First-principles data

Formula & Space group & Case & Theory & Remark & Theoretical band gap [eV] \\
\hline
AuPbSeF & P4/nmm & on the lattice of AgPbSeF & HSE06 hybrid DFT & - & 1.22 \\
KHgN3O6 & R3, no. 146 & - & HSE06 hybrid DFT & doubtful: two programs disagree under PBEsol & 2.75 \\
Ba2YAuO6 & Fm-3m, no. 225 & - & HSE06 hybrid DFT & - & 3.33 \\
C7H5Br2NO2 & P-1, no. 2 & -1% strain applied along the [001] axis & optB88-vdW & - & 2.67 \\